Computed values

WGaLuO₆ in P312, #149 by r²SCAN -> net magnetic moment 0.00 μB per atom
CrTi₄Si₃ in I4/mcm, #140 by r²SCAN -> net magnetic moment 0.00 μB per atom
zinc molybdate (ZnMoO₄) in P6₃mc, #186 by PBE -> net magnetic moment 0.00 μB per atom
TaInS₃I in P2₁/m, #11 by r2SCAN+rVV10 -> net magnetic moment 0.00 μB per atom
TaLiO₂ in P6₃/mmc, #194 by r2SCANh -> net magnetic moment 0.00 μB per atom
Lu2BiO4I in Cmcm by PBE -> net magnetic moment 0.00 μB per atom
WMn₂NiO₆ in R3, #146 by PBE -> net magnetic moment 0.00 μB per atom
GdScWO6 in P2/c by r2SCAN+U -> net magnetic moment 0.00 μB per atom
La2Pt9B6 in R-3m by PBE -> net magnetic moment 0.00 μB per atom
Mn₇BiO₁₂ in Cm, #8 by r2SCAN+U -> net magnetic moment 1.40 μB per atom
Sr2Bi in I4/mmm by PBE -> net magnetic moment 0.00 μB per atom
mercury(II) fluoride (HgF₂) in Cmce, #64 by r²SCAN -> net magnetic moment 0.00 μB per atom
La2AsH3 in P-3m1 by r²SCAN -> net magnetic moment 0.00 μB per atom
Mg3BiN in Pm-3m by r²SCAN -> net magnetic moment 0.00 μB per atom
CuNaSiS₃ in Cc, #9 by r2SCAN+rVV10 -> net magnetic moment 0.00 μB per atom
CuCs₄O₄ in P1̄, #2 by r²SCAN (remark: the magnetic order is undecided) -> net magnetic moment 0.33 μB per atom
InPdY in P6̄2m, #189 by PBE -> net magnetic moment 0.00 μB per atom
hafnium germanate (HfGeO₄) in I4₁/amd, #141 by PBE -> net magnetic moment 0.00 μB per atom
PtCoO₄ in Pmn2₁, #31 by r²SCAN (remark: the magnetic order is undecided) -> net magnetic moment 0.17 μB per atom
calcium tungsten oxide (CaWO₄) in P2/c, #13 by r²SCAN -> net magnetic moment 0.00 μB per atom
Al₂Ni₂Si in P3m1, #156 by r²SCAN -> net magnetic moment 0.00 μB per atom
sodium thioantimonate (Na₃SbS₄) in I4̄2m, #121 by r²SCAN -> net magnetic moment 0.00 μB per atom
Bi₂Ba₃Te₂S₄ in R3̄m, #166 by r2SCAN+rVV10 -> net magnetic moment 0.00 μB per atom
AlTlRb₂F₆ in Fm3̄m, #225 by HSE06 -> net magnetic moment 0.00 μB per atom
Ti₃Cr₃O₈ in R3̄m, #166 by r²SCAN -> net magnetic moment 0.57 μB per atom
Ga₂Ni₂S₅ in P3̄m1, #164 by r2SCAN+rVV10 -> net magnetic moment 0.00 μB per atom
RbIO4 in I41/a by rev-vdW-DF2 -> net magnetic moment 0.00 μB per atom
SrLaTe2 in R-3m by PBE -> net magnetic moment 0.00 μB per atom
VLuB₄ in Cmmm, #65 by r²SCAN -> net magnetic moment 0.00 μB per atom
Rb3FeO3 in P63/m by r²SCAN -> net magnetic moment 0.71 μB per atom
K3Na4Fe2S6 in C2/m by r²SCAN -> net magnetic moment 0.00 μB per atom
Pt₂MnK₂ in Ibam, #72 by r²SCAN -> net magnetic moment 0.00 μB per atom